AlN (aluminum nitride), W_Al, charge +2, spin 1/2, about Cs symmetry, nucleus: N with 1 W at 1.94 Å and 3 Al at 1.94 to 1.95 Å, 1.94 Å from the atom with the most spin by r²SCAN on HSE06 geometries (remark: in a test radical the isotropic part was over 25% off the all-electron value) -> isotropic hyperfine parameter A_iso of ¹⁴N 1.60 MHz, nitrogen-14 anisotropic hyperfine parameter (A∥ − a)/2 3.47 MHz